Simulation summary

Q: What does DFT-r2SCAN give for BaGa2SiO6 (C2/c, no. 15) (evaluated at temperature T = 300 K)?
A: The median velocity of phonons carrying heat along the best-conducting direction is 2.1 km s⁻¹ and the median phonon scattering time for heat-carrying modes in the direction of best heat conduction is 1.3 ps.